We ran PBE on ZrZn3 (space group P63/mmc, No. 194) and found that its volume is 16.5 Å³ per atom.

When Au2I3 (space group R-3c, No. 167) (at 8 GPa) is calculated with PBE, the volume is 27.4 Å³ per atom.

When Sr2RuPbO6 (space group I4/m, No. 87) is calculated with PBE, the volume is 14.5 Å³ per atom.

We ran rSCAN on ZrV4C3 (space group P63/mmc) (at 5 GPa) and found that its density of states within about 0.4 eV of the Fermi level is 0.660 states/eV per atom.

When Sb2STe2 (space group R3m, No. 160) ((0001) in-plane biaxial strain of -0.5%) is calculated with PBE+D3(BJ), the energy relative to the unstrained cell is 0.372 meV/atom and the mean in-plane stress, positive in tension is -0.411 GPa.

When SnGeSTe (space group R3m, No. 160) is calculated with PET-OMat-S (machine-learned potential), the formation energy is -0.24 eV per atom.

We ran PET-OMAD-S (machine-learned potential) on MgLiSn (space group F-43m, No. 216) and found that its longitudinal speed of sound in a polycrystal is 3.649 km/s, its transverse speed of sound in a polycrystal is 1.761 km/s and its elastic Debye temperature is 212.0 K.

When Fe2Pt3Ni3 (space group P4mm, No. 99) ((001) in-plane biaxial strain of -0.75%) is calculated with EAM (force field), the volume is 12.2 Å³ per atom.

When AlInGa4As6 (space group Cm, No. 8) ((001) in-plane biaxial strain of +1.2%) is calculated with PBE (remark: doubtful: the gap is so narrow that the bands may be crossed or inverted), the calculated band gap is 0.08 eV.

When InAlN2 (space group P3m1) (+3.6% shear strain between [1-100] and [0001]) is calculated with PBE+D3, the calculated smallest direct gap is 0.332 eV. Experimentally, Al0.5In0.5N (alloy, wurtzite, P63mc) has an optical gap of 2.56 eV (film, sputtered on sapphire, degenerate n-type 10^20-10^21 cm-3, Burstein-Moss shifted).

We ran WC on TiNb5CN5 (space group P3m1, No. 156) (at 8 GPa) and found that its density of states within about 0.4 eV of the Fermi level is 0.423 states/eV per atom.

We ran PET-MAD-S 1.6 (machine-learned potential) on cuprite-type argentous oxide (-0.75% uniaxial deformation along [110]) and found that its energy relative to the unstrained cell is -0.008 meV/atom and its uniaxial stress, positive in tension is 0.034 GPa.